| Crystal | Case | Theory | Remark | NQCC C_Q for Ga-71 [MHz] | Quadrupolar asymmetry |
|---|---|---|---|---|---|
| amorphous InGaZnO4 of low density (5.24 g/cm³) | Ga atom (bonded to 4 O; 3.88 Å from the defect) at interstitial H (charge -1; as H on metal; nearest metals In at 1.7 Å, Ga at 2.7 Å, Zn at 3.0 Å, Zn at 3.3 Å and Ga at 3.5 Å) | r²SCAN | such values missed their lab check; a learned potential made the glass; usually not the lowest form at this charge | -13.9 | 0.80 |